Simulation summary

According to r2SCAN, PbCl2-type ThO2 has an E − E_fluorite of 133.9 meV per atom.
According to SevenNet-0+D3(BJ) (machine-learned potential), ZrO2 (P42/nmc) has an E − E_fluorite of -17.47 meV per atom.
At the LDA level, anatase HfO2 (I41/amd) (remark: doubtful: it includes the strain energy of another functional's geometry) shows an E − E_fluorite of 16.00 meV per atom.
According to PBE, SrF2 (#136) has an E − E_fluorite of 85.28 meV per atom.
At the PET-OMat-S (machine-learned potential) level, LaH2 (#136) shows an E − E_fluorite of 244.4 meV per atom.
According to PET-MAD-S 1.6+D3(BJ) (machine-learned potential), CaF2 (P4/mmm) has an E − E_fluorite of 250.1 meV per atom.
At the SevenNet-l3i5 (machine-learned potential) level, CoSi2 (#191) shows an E − E_fluorite of 661.9 meV per atom.
According to PET-OMat-S (machine-learned potential), CeO2 (#141) has an E − E_fluorite of 124.8 meV per atom.
According to PW91, NiSi2 (I4/mmm) (remark: doubtful: it includes the strain energy of another functional's geometry) has an E − E_fluorite of 383.4 meV per atom.